First-principles data

Crystal; Case; Method; Remark; Result
single tungsten atom on free-standing graphene with a divacancy whose 4 rim carbons each carry one H; adsorbed state, relaxed; r2SCAN+rVV10; this method missed its lab check; distance from the sheet's mid-plane 2.04 Å
SiO2 on Si(001) under 1.5% biaxial tension; "O atom (bonded to 2 Si at 1.56 to 1.75 Å with an angle of 161°; 2.3 Å from the defect's centre; 4.9 Å into the amorphous SiO2 from the interface) at interstitial H (charge -1; 5.3 Å into the amorphous SiO2 from the interface) in a stack"; r2SCAN ΔSCF on HSE06 geometries; "atoms' shifts narrowly missed their lab check; one small model of the interface"; core-level O 1s binding-energy shift (relative to the same atom without the defect) -2.74 eV
a free-standing (101) film of 12 cation layers cut from polar orthorhombic (Pca21) Hf0.5Zr0.5O2; polar axis c, Hf and Zr in alternate planes, with 1 × (OH⁻ added on the positive face and H⁺ added on the negative face) per 37 Å² cell; r2SCAN+rVV10; not checked against measurements; "mean bond length of O bound to 2 cations (at the polarization's positive face) 2.02 Å; mean Bader charge of O bound to 2 cations (at the polarization's positive face) -1.28 e; mean bond length of O bound to 3 cations (at the polarization's positive face) 2.17 Å; mean Bader charge of O bound to 3 cations (at the polarization's positive face) -1.33 e; mean bond length of OH bound to 2 cations (at the polarization's positive face) 2.22 Å; mean Bader charge of OH bound to 2 cations (at the polarization's positive face) -0.70 e"
rupture of the Si–N linkage upon HF2⁻ attack on Si(NH2)F2–N(SiH3)2 (a molecular model of silicon nitride) in aqueous media; 3 extra explicit H2O, [etchant] = 1 M, associative pathway; PBE0-D3(BJ)/SMD//B3LYP-D4; "this method missed its lab check; probably overstates the barrier, as another protonated group would leave first; ωB97M-V's Si-N barriers are far below those from measured etch rates"; "Gibbs energy barrier at 25 °C (largest rise from the reactants or any minimum reached first, even off the path) 64.5 kJ/mol; log10 of the Eyring rate per bond in s⁻¹ (25 °C, 1 mol/L of etchant) 1.5"